{"compound": "Ge₇Si₅", "space_group": "Pm, No. 6", "system": "neutral Si-on-Ge antisite (site 5 of 7), supercell of 24 atoms", "method": "HSE06", "mean radial shift ⟨Δr⟩ of the defect's first neighbours (negative if inward) [angstrom]": -0.033, "max. displacement of host atoms [angstrom]": 0.038}
{"compound": "In₃Al₃P₅Sb", "space_group": "Pm, No. 6", "system": "Cd-for-In substitution (next to 3 P and 1 Sb), 1-in-6 replacement", "method": "PET-MAD-S 1.6 (machine-learned potential)", "substitution energy [eV]": 0.5}